Simulation summary

| crystal | space group | method | result |
|---|---|---|---|
| tetragonal Sr3Si4 | P4_2/mnm | r2SCAN | occupation n_3p per Si atom 3.4; occupied Si 3p band center relative to the valence band maximum -2.50 eV |
| triclinic CaFeV(P2O7)2 | P1 | r2SCAN+U | occupation n_3d per Fe atom 5.6; occupied Fe 3d band center relative to the valence band maximum -7.27 eV; occupation n_3d per V atom 3.0; occupied V 3d band center relative to the valence band maximum -2.17 eV; occupation n_3p per P atom 1.1; occupied P 3p band center relative to the valence band maximum -6.84 eV |
| orthorhombic RhSbS | Pca2_1 | r2SCAN | occupation n_3p per S atom 4.5; occupied S 3p band center relative to the valence band maximum -3.74 eV |
| triclinic Pb10ZnCr6Si2O32F2 | P-1 | r2SCAN | occupation n_3d per Cr atom 3.9; occupied Cr 3d band center relative to the valence band maximum -3.98 eV; occupation n_3p per Si atom 0.9; occupied Si 3p band center relative to the valence band maximum -3.61 eV; occupation n_2p per O atom 4.8; occupied O 2p band center relative to the valence band maximum -2.44 eV |
| hexagonal Sc2Mg3Al3 | P-6m2 | r2SCAN | occupation n_3d per Sc atom 2.2; Sc 3d-band center vs. EF (occupied states) -1.45 eV; occupation n_3p per Al atom 2.7; Al 3p-band center vs. EF (occupied states) -2.79 eV |
| cubic La3GaI3 | I4_132 | r2SCAN+rVV10 | occupation n_4p per Ga atom 2.4; Ga 4p-band center vs. EF (occupied states) -0.84 eV; occupation n_5p per I atom 5.2; I 5p-band center vs. EF (occupied states) -4.56 eV |
| RhCmO3 | Pnma | r2SCAN | occupation n_4d per Rh atom 7.3; occupied Rh 4d band center relative to the valence band maximum -2.73 eV; Cm 6d electron count per atom (filled states) 1.2; ε_6d − E_VBM (Cm, occupied states) -4.49 eV; Cm 5f electron count per atom (filled states) 7.1; ε_5f − E_VBM (Cm, occupied states) -1.57 eV |
| monoclinic MgAg2Ga8 | C2/m | r2SCAN | occupation n_4d per Ag atom 9.8; Ag 4d-band center vs. EF (occupied states) -5.39 eV; occupation n_4s per Ga atom 1.2; Ga 4s-band center vs. EF (occupied states) -5.84 eV; occupation n_4p per Ga atom 2.1; Ga 4p-band center vs. EF (occupied states) -3.58 eV |